Simulation summary

With CCSD(T)//ωB97X-D3(BJ), we obtain for H⁻ production by DEA to gas-phase TaH5 with TaH4 as the neutral fragment (remark: not checked against measurements) a 0 K thermochemical threshold energy of 1.96 eV.

With LAK + Boltzmann transport, we obtain for Al-terminated θ-CuAl2(001) with one adsorbed C atom per cell (144 Å² surface cell) (remark: the same calculation in r2SCAN missed its lab check on pure metals) a fraction of drift momentum lost in surface scattering, 1 - p (0 if specular) of 0.495, a thickness-normalised excess resistivity Δρ·d for one surface of a thick film of 10.02 μΩ cm nm, a diffuse scattering cross-section per defect, σ_diff of 45.5 Å² and an added resistivity × thickness versus the clean surface, scaled to one defect per nm² of 9.20 μΩ cm nm.

Calculations on the reaction SiH3(NSi2H6) → SiH2(NSi2H6)* + H* at a full inhibitor layer of aniline (bound by aniline → C6H6N* + ½ H2; 2.0 per nm²) on bare (110) face of tungsten (1.48 nm² cell) with r2SCAN+rVV10 (remark: not checked against measurements; other bonds change too) yield a ΔEr for forming the adsorbed products from the non-interacting reactants of -4.18 eV.

With r2SCAN with semicore states, we obtain for an O atom (bonded to 3 In and 1 Ga at 1.87 to 2.22 Å) in amorphous indium gallium zinc oxide with an atomic ratio of In:Ga:Zn = 4:2:3 (defect-free, quenched sample 3) (remark: such values missed their lab check; a learned potential made the glass) an electric quadrupole coupling constant C_Q of the O-17 nucleus of -2.11 MHz.

Calculations on the reaction Si2Cl6* → SiCl2SiCl3* + Cl* on Si-terminated CoSi2(111) with RPBE//rev-vdW-DF2 yield a transition-state level on the energy profile, with the gas-phase reactant as zero of 1.71 eV.

Calculations on the Σ3(110)/(114)[1-10] asymmetric tilt GB in diamond cubic Ge with r2SCAN meta-GGA (remark: not checked against measurements) yield an energy per unit area to cleave the defect-free crystal along the boundary planes of 2.56 J/m².

Calculations on an isolated pair of neutral K and Ta atoms (lowest electronic state found, head-on collision, by centre-of-mass energy) with scalar-relativistic ωB97M-V (remark: not checked against measurements; lacks spin-orbit coupling, which matters here) yield a closest-approach distance at 1 eV of 2.304 Å, a closest-approach distance at 3 eV of 2.006 Å, a closest-approach distance at 10 eV of 1.677 Å, a closest-approach distance at 30 eV of 1.392 Å and a closest-approach distance at 100 eV of 1.089 Å.

With r2SCAN+rVV10, we obtain for a gain peak (mostly the umbrella of CH3 bonded to Si) in the infrared difference spectrum (after less before, reacting groups only, field normal to the surface, 20 cm-1 line width) of the step O-H* + SiMe3(NMe2) → O-SiMe3* + HNMe2 on hydroxylated (-111)-oriented monoclinic ZrO2 surface with 4.5 × 10¹⁴ bridging OH/cm² (1.3 nm² cell) (remark: such values missed their lab check in r2SCAN+rVV10; the product may have lower forms) a harmonic vibrational frequency of 1274 cm-1.

Calculations on the product adduct of the vapor-phase abstraction step WOF4 + H → WOF3 + HF (doublet) with PW6B95-D3(BJ)//ωB97X-D3(BJ) (remark: not checked against measurements; strong spin-orbit coupling is left out) yield a relative enthalpy at 298 K (vs. separated reactants) of -72.2 kJ/mol.

With HISS, we obtain for near-interface Sn_Ga plus H in an a-Al2O3/a-InGaZnO4 stack (6.9 Å into the amorphous InGaZnO4 from interface 1) (remark: one site in one model; includes a wider rearrangement of the stack; not checked against measurements) a passivation reaction energy at the midgap Fermi level of amorphous InGaZnO4, chemical potential set by H2 molecules (negative if exothermic) of -2.35 eV.

With r2SCAN meta-GGA, we obtain for an N atom (bonded to 6 Ti at 2.10 to 2.12 Å; 4.2 Å into the electrode from the electrode's outer plane) in a stack of monoclinic HfO2(010) between TiN(001) electrodes (remark: one small model of the interface; the stack has a lower, rebuilt form) a N Bader charge (ground state) of -1.82 e.

Calculations on Nd-doped zinc-blende GaN (33.3% of cations replaced) (stress-free, one quasi-random Ga32Nd16N48 cell) with HSE06 on r2SCAN+rVV10 geometries (remark: this method missed its lab check; 4f levels left out) yield a calculated band-gap energy (counting any defect levels) of 2.70 eV.

Calculations on gaseous MoBr(CO)4 (name: bromotetracarbonylmolybdenum) with B2GP-PLYP-D3(BJ)//ωB97X-D3(BJ) (remark: not checked against measurements; a ground state's spin is unsure) yield an adiabatic ionisation energy of 7.94 eV.

With HSE06 ΔSCF on r2SCAN+rVV10 geometries, we obtain for a Si atom (in C8H11O2Si; bonded to 2 O and C, and to N of the surface) of the adsorbed product of the step N-H* + SiPh(OMe)3 → N-SiPh(OMe)2* + MeOH on β-Si3N4(0001) surface with 6.0 NH2 and 6.0 NH groups per nm² (coverage 0.67 per nm²) (remark: not checked against measurements; the product may have lower forms) a core-level Si 2p3/2 binding-energy shift (relative to Si bonded to 3 O and C in gaseous SiPh(OMe)3) of -1.46 eV.

Calculations on the gas-phase dissociative ionization e⁻ + BMe2(NMe3) → BMe2⁺ + NMe3 + 2 e⁻ with r2SCAN-D4//ωB97X-D3(BJ) (remark: not checked against measurements) yield a 0 K thermochemical threshold energy of 7.14 eV.

With HSE06-D3(BJ)//r2SCAN+rVV10 with a ωB97M-V cluster correction, we obtain for the etch step (*O)2SiF2 + H2O(g) → (*O)SiF2(OH) + *OH (H2O breaking the Si-O back bond) on (0001)-oriented α-quartz (SiO2) with surface fluorine at an areal density of 9.7 atoms/nm² (1.44 nm² cell) (remark: not checked against measurements) an energy change on adsorption of the intact reactant (negative if bound) of -0.32 eV and an energy of reaction (infinitely separated reactants to product) of -0.11 eV.

With optB88-vdW//rev-vdW-DF2, we obtain for cyclo[CH2CH2CH2CH2CH2CH2]* + * → cyclo[CH2CH2CH2CH2CH2CH]* + H* over Ni(111) (remark: the same calculation in rev-vdW-DF2 missed its lab check) an ETS − EIS, with the adsorbed reactant as initial state of 0.83 eV and a transition-state level on the energy profile, with the gas-phase reactant as zero of 0.11 eV.

Calculations on the S + Mn system (two neutral atoms in free space) (lowest electronic state found, relative to the separate atoms) with scalar-relativistic PBE0 (remark: not checked against measurements) yield an interatomic potential at 0.5 Å of 812.7 eV, an interatomic potential at 0.6 Å of 474.8 eV, an interatomic potential at 0.7 Å of 284.7 eV, an interatomic potential at 0.8 Å of 166.0 eV, an interatomic potential at 0.9 Å of 98.76 eV and an interatomic potential at 1 Å of 61.02 eV.

Calculations on the (H_{i}–H_{i}) defect complex in diamond (carbon) (charge 0, C3v symmetry, local vibrational mode: the 3rd highest of 3, a bend or wag of H across its bond to C, 2-fold degenerate) with r2SCAN meta-GGA yield an E_kin(atom)/E_kin(mode) for the defect H closer to its nearest C of 0.92.

Calculations on the third intermediate in the aqueous cleavage of the B-N bond of B(NH2)(OH)-NHB(NH2)2 (a cluster model of boron nitride) by HF2⁻ (3 further explicit waters, etchant at 1 mol/L, associative path; at this point: adduct) with ωB97M-V/SMD//B3LYP-D4 yield a B(central)–N(leaving) Wiberg index of 0.58, an IAO partial charge of the central B of 0.90 e, a charge of the departing N atom in the intrinsic atomic orbital basis of -0.73 e and a B–F Wiberg index for the newly created bond of 0.69.

With HSE06 hybrid DFT, we obtain for Nb4B3C2 (Cmcm) (r2SCAN structure, axes c < a < b) a ballistic-limit conductance per cross-sectional area, current crossing the (001) plane of 0.424 ×10¹⁵ S/m², a ballistic-limit conductance per cross-sectional area, current crossing the (100) plane of 0.420 ×10¹⁵ S/m², a ballistic-limit conductance per cross-sectional area, current crossing the (010) plane of 0.161 ×10¹⁵ S/m², a ballistic-limit conductance per cross-sectional area, current crossing the (110) plane of 0.418 ×10¹⁵ S/m², a ballistic-limit conductance per cross-sectional area, current crossing the (101) plane of 0.408 ×10¹⁵ S/m² and a ballistic-limit conductance per cross-sectional area, current crossing the (011) plane of 0.423 ×10¹⁵ S/m².

Calculations on CHNH2* → CNH2* + H* on Ir(111) with optB88-vdW//rev-vdW-DF2 (remark: not checked against measurements) yield a reaction energy for separately adsorbed reactants and products of -0.22 eV.

With r2SCAN meta-GGA, we obtain for a free-standing 0.44 nm thick (100) film of ruthenium monosilicide (Pm-3m) (3 atomic layers, both faces Si-terminated) a DOS at EF of 0.377 states/(eV atom).

Calculations on layered hexagonal Al0.67Sc0.33N (layers constrained to be planar) doped with 12.5% Ca on the cation sublattice and charge-compensated by 4.17% vacancies on the N sublattice (stress-free, one quasi-random Al26Sc16Ca6N46 cell) with r2SCAN+rVV10 (remark: not checked against measurements) yield a cell length a of 3.506 Å and a unit-cell edge c of 4.403 Å.